Simulation summary

Formula  Symmetry  System  Functional  Remark  net spin magnetisation per cell [μ_B]  Largest local magnetic moment (spin contribution) [μ_B]
KYO₂  #194  Hᵢ[0], simulation box of 32 atoms  LDA  doubtful  0.327  0.065